Computed values

At the r2SCAN level, In4N3As in P3m1, #156 (-3.6% uniaxial strain along [0001]) shows a cell volume per atom of 18.0 A^3/atom.
According to PET-OMAD-S (machine-learned potential), CdPb3S2Se2 in R3m, #160 (-3% uniaxial strain along [11-20]) has a cell volume per atom of 25.2 A^3/atom.
At the PBEsol level, ZrTi2Sr3O9 in P-3m1, #164 (+2.4% biaxial strain in the (0001) plane) shows a cell volume per atom of 12.9 A^3/atom.
According to PBEsol, ZnCdMgO3 in P-3m1, #164 (-1% uniaxial strain along [0001]) has a cell volume per atom of 10.6 A^3/atom.